Calculated properties

TiMn₂Pt₉ (P4/mmm, #123) was studied in DFT (r2SCAN), where its unsigned quadrupole coupling constant (QCC) of Mn equals 1.65 MHz and its maximum manganese nuclear quadrupole resonance (NQR) frequency equals 0.494 MHz.
NbNiGa (P6₃/mmc, #194) was studied in DFT (r2SCAN), where its unsigned quadrupole coupling constant (QCC) of Ni equals 2.82 MHz, its maximum nickel nuclear quadrupole resonance (NQR) frequency equals 1.41 MHz, its gallium electric field gradient (Vzz) equals 8.05 ×10²¹ V/m², its η of the EFG at Ga equals 0.00, its unsigned quadrupole coupling constant (QCC) of Ga equals 33.3 MHz and its maximum gallium nuclear quadrupole resonance (NQR) frequency equals 16.6 MHz.
Within r²SCAN+rVV10, RbGaGeSe₃ (Cmcm, #63) is found to have an unsigned quadrupole coupling constant (QCC) of Ga of 28.2 MHz, a maximum gallium nuclear quadrupole resonance (NQR) frequency of 14.4 MHz, a germanium electric field gradient (Vzz) of 1.47 ×10²¹ V/m², a η of the EFG at Ge of 0.46, an unsigned quadrupole coupling constant (QCC) of Ge of 6.95 MHz and a maximum germanium nuclear quadrupole resonance (NQR) frequency of 1.14 MHz.
BaSrPt (C2/m, #12) was studied in r²SCAN+rVV10, where its unsigned quadrupole coupling constant (QCC) of Sr equals 3.60 MHz and its maximum strontium nuclear quadrupole resonance (NQR) frequency equals 0.592 MHz.